Computed values

Hf<sub>2</sub>CN in P2/m, H<sub>N</sub> center (site 1 of 2), 1 of 6 replaced; SevenNet-0 (machine-learned potential); substitution energy: 2.9 eV
TaSnSe<sub>4</sub> in P2/m, sheet, 2L; r²SCAN+rVV10; work function: 5.4 eV
Ba<sub>3</sub>SrSn<sub>4</sub>O<sub>12</sub> in P-42m; DFT (r2SCAN) (remark: doubtful: it includes the strain energy of another functional's geometry); formation energy: -2.5 eV per atom
Hf2ZrTiS8 in P2/m, sheet, 1 layer; hybrid DFT (HSE06); theoretical band gap: 1.6 eV
CdAsP in I212121; MS2; volume: 23 Å³ per atom
PbHfS<sub>3</sub> in Pnma; DFT (r2SCAN) (remark: doubtful: it includes the strain energy of another functional's geometry); formation energy: -1.4 eV per atom
Ti<sub>2</sub>NbN<sub>3</sub> in I4/mmm; DFT (LDA) (remark: doubtful: it includes the strain energy of another functional's geometry); formation energy: -2.2 eV per atom
Hf<sub>3</sub>Zr<sub>2</sub>N<sub>5</sub> in C2/m, neutral Hf<sub>Zr</sub> center, supercell of 30 atoms; vdW-DF-cx; density of states within about 0.4 eV of the Fermi level: 0.306 states/eV per atom